formula; space group; functional; remark; result; measured
magnesium metagermanate; No. 8; SevenNet-0 (machine-learned potential); -; formation energy -2.0 eV per atom; MgGeO3 (phase not stated): formation enthalpy -1208.3 kJ/mol (298 K)
SrPbHfRuO6; Pmmm; PBE; doubtful; "density of states within about 0.4 eV of the Fermi level 0.286 states/eV per atom; largest spin moment on one atom 1.353 μB"; -